First-principles data

According to r2SCAN meta-GGA, NbV7B8 (space group C2, monoclinic) (biaxial ε∥ = +2%, (001) plane) has a maximum first-shell bond length around niobium of 2.438 angstrom and an out-of-plane strain normal to (001) of -0.600 %.
According to HSE06 hybrid DFT, Ga4TaNb3O16 (space group C2, monoclinic) (-2.4% strain applied along the [001] axis) has a maximum first-shell bond length around niobium of 2.153 angstrom and an average transverse strain of 0.585 %.
According to r2SCAN meta-GGA, TaNb10 (space group C2/m, monoclinic) (biaxial ε∥ = +1.5%, (001) plane) has a maximum first-shell bond length around niobium of 2.925 angstrom and an out-of-plane strain normal to (001) of -2.174 %.
At the r2SCAN meta-GGA level, NbAl6 (space group C2/m, monoclinic) (-1.6% strain applied along the [001] axis) shows a maximum first-shell bond length around niobium of 2.855 angstrom and an average transverse strain of 0.406 %.
According to r2SCAN meta-GGA, Nb2Co2GeSi (space group Pmc2_1, orthorhombic) (P = 12 GPa) has a maximum first-shell bond length around niobium of 2.891 angstrom and a change in cell volume of -4.672 %.
At the r2SCAN meta-GGA level, Nb6Cr (space group C2/m, monoclinic) (biaxial ε∥ = +2%, (010) plane) shows a maximum first-shell bond length around niobium of 3.470 angstrom and an out-of-plane strain normal to (010) of -2.325 %.
At the r2SCAN+D3(BJ) level, PdNb2Se6 (space group C2/m, monoclinic) (biaxial ε∥ = +0.75%, (100) plane) shows a maximum first-shell bond length around niobium of 2.641 angstrom and an out-of-plane strain normal to (100) of -0.647 %.
According to r2SCAN meta-GGA, Nb3Ru (space group Cmcm, orthorhombic) (biaxial ε∥ = +3%, (001) plane) has a maximum first-shell bond length around niobium of 2.884 angstrom and an out-of-plane strain normal to (001) of -3.008 %.